First-principles data

Formula; Space group; System; Functional; Remark; Result
monoclinic BaN2; C2/c; -; HSE06 hybrid DFT; -; DOS within ~0.4 eV of EF 0.344 states/eV per atom
TaTi; P4/nmm; 2 + 2 superlattice; MS-B86bl; -; DOS within ~0.4 eV of EF 1.630 states/eV per atom
rhombohedral ordered Hf1.5Zr1.5N; R32; m/n superlattice, m = 1, n = 1; SCAN+rVV10; -; DOS within ~0.4 eV of EF 0.688 states/eV per atom
tetragonal Y6Ga2CN; P4/mmm; m/n superlattice, m = 1, n = 1; AM05; -; DOS within ~0.4 eV of EF 0.326 states/eV per atom
marcasite OsN2; -; -; LAK; -; DOS within ~0.4 eV of EF 0.305 states/eV per atom
CoGe; Pnma; -; DFT (PBEsol); -; DOS within ~0.4 eV of EF 0.834 states/eV per atom
orthorhombic Y2Ni2Au; Cmmm; -; DFT (PBEsol); -; DOS within ~0.4 eV of EF 0.728 states/eV per atom
tetragonal ordered Hf0.5Ti0.5Fe4Zn; P-4m2; m/n superlattice, m = 1, n = 1; v2-sregTM; doubtful; "DOS within ~0.4 eV of EF 0.710 states/eV per atom; spin polarization near EF -13.79 %"
trigonal Zr6CN2; P-31m; -; HISS; -; DOS within ~0.4 eV of EF 0.564 states/eV per atom
orthorhombic TiSeS; Imma; m/n superlattice, m = 1, n = 1; GFN1-xTB (tight binding); doubtful: it relaxed to a cell whose proportions differ from the given one's by over 8%; DOS within ~0.4 eV of EF 1.556 states/eV per atom
Pd3In; Pm-3m; -; DFT (PBEsol); -; DOS within ~0.4 eV of EF 0.768 states/eV per atom
Zn4Ga2MgAl; C2/m; 2 + 2 superlattice; r2SCAN meta-GGA; -; DOS within ~0.4 eV of EF 0.287 states/eV per atom
trigonal Zr6Ge2N; P-31m; -; r2SCAN+rVV10; -; DOS within ~0.4 eV of EF 0.761 states/eV per atom
orthorhombic ordered Ba0.5Sr0.5FeCoP2; C222; m/n superlattice, m = 1, n = 1; DFT-LDA; -; DOS within ~0.4 eV of EF 0.537 states/eV per atom
tetragonal Pt2Si; -; -; DFT (PBEsol); -; "DOS within ~0.4 eV of EF 0.270 states/eV per atom; single-crystal elastic constant C11 315.7 GPa; single-crystal elastic constant C12 219.1 GPa; single-crystal elastic constant C44 65.02 GPa; VRH Poisson's ratio 0.364; longitudinal sound velocity vl (polycrystalline) 4.619 km/s"
TaTiRu2; Pmma; 1 + 1 superlattice; HSE06 hybrid DFT; -; DOS within ~0.4 eV of EF 0.437 states/eV per atom
hexagonal InSnCu2; P-6m2; m/n superlattice, m = 1, n = 1; PBEsol+SOC; -; DOS within ~0.4 eV of EF 0.348 states/eV per atom
orthorhombic CrWB8; Pmn21; m/n superlattice, m = 2, n = 2; DFT (PBEsol); -; DOS within ~0.4 eV of EF 0.120 states/eV per atom
Tb2CuInC; P4/mmm; -; HSE12s; -; "DOS within ~0.4 eV of EF 0.506 states/eV per atom; spin polarization near EF 2.06 %; highest spin moment of any atom 6.064 Bohr magnetons"
hexagonal NbS2; P63mc; -; GFN1-xTB (tight binding); -; DOS within ~0.4 eV of EF 0.905 states/eV per atom
ScTiGa; P4/nmm; -; r2SCAN meta-GGA; -; "DOS within ~0.4 eV of EF 0.810 states/eV per atom; spin polarization near EF -0.05 %; highest spin moment of any atom 0.722 Bohr magnetons"
orthorhombic ZrPtSi2; Cmcm; -; DFT (PBEsol); -; DOS within ~0.4 eV of EF 0.249 states/eV per atom
orthorhombic Ga3AsSb2; F222; -; r2SCAN+SOC; -; DOS within ~0.4 eV of EF 0.362 states/eV per atom
orthorhombic ordered Cr2FeAl0.5Ga0.5; Pmmn; m/n superlattice, m = 2, n = 2; DFT (PBEsol); -; DOS within ~0.4 eV of EF 0.828 states/eV per atom